Within HISS, substitutional N on the O site in amorphous In-Zn-O (In:Zn = 1:2) (O site coordinated by two Zn (2.00, 2.09 Å) and two In (2.08, 2.09 Å) in the pristine host) (remark: a learned potential made the glass; not checked against measurements, and a related check on crystals missed; a single hole may be bound too weakly; one site in one model; may include the glass's own relaxation; includes a lasting rearrangement of the glass) is found to have an effective correlation energy U of -0.35 eV. As on Si's site next to interstitial C in diamond cubic Si (Fd-3m) (charge 0, spin 1/2, about Cs symmetry, nucleus: Si with 3 Si at 2.31 to 2.37 Å and 1 As at 2.34 Å, 3.36 Å from the atom with the most spin, mean of 2 alike) was studied in DFT-HSE06 (remark: sensitive to the k-mesh; the isotropic part lacks core polarization), where its principal ²⁹Si hyperfine value (smallest in size) equals -27.5 MHz, its principal ²⁹Si hyperfine value (middle in size) equals -28.2 MHz and its principal ²⁹Si hyperfine value (largest in size) equals -44.3 MHz. gaseous NiPr (name: isopropylnitrene) was studied in r²SCAN-D4//ωB97X-D3(BJ) (remark: this method's mean absolute error is over its lab check's limit), where its adiabatic electron affinity equals 0.33 eV. the polar Pca2₁ phase of HfO₂ with 3.12 cat.% Ca and compensating vacancies on 1.56% of O sites ((111)-oriented film, ε = 0% (biaxial), one Hf₃₁CaO₆₃ special quasirandom structure, monodomain, x1 along the long cell axis, x3 along P referenced to fluorite) was studied in DFT (LDA) (remark: not checked against measurements), where its piezoelectric constant d33,f of a clamped film (along its normal) equals -1.47 pm/V.